With vdW-DF-cx, we obtain for CsCl-type SiRu in #221 a formation energy of -0.64 eV/atom. In experiments on SiRu (phase not stated), the formation enthalpy is -84.5 kJ/mol (298 K).
Calculations on periclase (magnesia) (ε_[111] = -1.5%, uniaxial) with DFT-LDA yield a mean electron effective mass of 0.37 m_e.
Calculations on Ni3Co3Mn2 in #115 with PET-OMat-S (machine-learned potential) yield a bulk modulus of 131 GPa.
With PET-OMat-S (machine-learned potential), we obtain for AlGa6InN8 in #6 a volume of 12.1 Å³/atom.
Calculations on CsCl-type AuLi in Pm-3m with DFT (PBEsol) (remark: doubtful) yield a mean distance to the nearest neighbour of 2.667 Å and a mean distance from the Li site to its 8 nearest neighbours of 2.667 Å.
With DFT (PBE), we obtain for CaF2-type In2Pt a lowest optical phonon at the zone centre (negative if imaginary) of 126.5 cm⁻¹.
Calculations on Ni5S8 in #12 with PET-OMat-S (machine-learned potential) yield a volume of 15.3 Å³/atom.
Calculations on NbW2MoS8 in P3m1 (+1.6% biaxial strain in the (0001) plane, other dimensions held) with r2SCAN+rVV10 yield a theoretical band gap of 0.00 eV.